{"compound": "Y-Co-Ga compound YCo2Ga5", "space_group": "Immm, No. 71", "method": "r2SCAN", "R(450 nm) [%]": 49, "R(550 nm) [%]": 45, "R(633 nm) [%]": 50, "R(650 nm) [%]": 50}
{"compound": "ScHfAu4", "space_group": "P4/mmm", "method": "r2SCAN", "R(450 nm) [%]": 49, "R(550 nm) [%]": 50, "R(633 nm) [%]": 47, "R(650 nm) [%]": 46}
{"compound": "Ba-Ir compound BaIr", "space_group": "P63/mmc, No. 194", "method": "r²SCAN+rVV10", "R(450 nm) [%]": 37, "R(550 nm) [%]": 36, "R(633 nm) [%]": 37, "R(650 nm) [%]": 39}
{"compound": "Co-Zn compound CoZn4", "space_group": "I4/mmm, No. 139", "method": "r2SCAN", "R(450 nm) [%]": 63, "R(550 nm) [%]": 60, "R(633 nm) [%]": 60, "R(650 nm) [%]": 61}
{"compound": "Ca-Y-Cu compound CaY3Cu4", "space_group": "R-3m, No. 166", "method": "r2SCAN", "R(450 nm) [%]": 31, "R(550 nm) [%]": 37, "R(633 nm) [%]": 50, "R(650 nm) [%]": 58}
{"compound": "Ca2ScPt4Al3", "space_group": "P-4m2", "method": "r2SCAN", "R(450 nm) [%]": 47, "R(550 nm) [%]": 53, "R(633 nm) [%]": 59, "R(650 nm) [%]": 61}
{"compound": "lanthanum aluminum germanide (LaAl3Ge2)", "space_group": "P63/mmc, No. 194", "method": "r2SCAN", "R(450 nm) [%]": 67, "R(550 nm) [%]": 63, "R(633 nm) [%]": 67, "R(650 nm) [%]": 68}
{"compound": "CaRh2Ga3", "space_group": "P6/mmm", "method": "r2SCAN", "R(450 nm) [%]": 43, "R(550 nm) [%]": 54, "R(633 nm) [%]": 62, "R(650 nm) [%]": 63}